amorphous SiO2 film surface with an areal OH density of 4.1/nm², reaction [C4H12NSi]* + Ru(PhEt)(Et-chd) → [C4H12NSi]Ru(PhEt)* + Et-chd (Ru(PhEt)(Et-chd) = (1-ethyl-1,4-cyclohexadiene)(ethylbenzene)ruthenium) at a full inhibitor layer of bis(dimethylamino)dimethylsilane (bound by SiMe2(NMe2)2 + H* → SiC4H12N* + C2H7N; 2.1 per nm²), less one molecule per cell,, 1.45 nm² cell, gas at 10 Pa | transition-state theory on r2SCAN+rVV10 (remark: not checked against measurements; a spectator ligand has slipped on or left its metal; from a constrained structure, not a true saddle; one patch of a glass that a learned potential made; the reference layer relaxed to a lower form; the slab has a lower form; the true top may be higher; with estimated vibrations) | log10 of the net rate per site in s⁻¹, ignoring competing reactions (150 °C): -34.6 | log10 of the net rate per site in s⁻¹, ignoring competing reactions (250 °C): -28.4 | log10 of the net rate per site in s⁻¹, ignoring competing reactions (350 °C): -24.2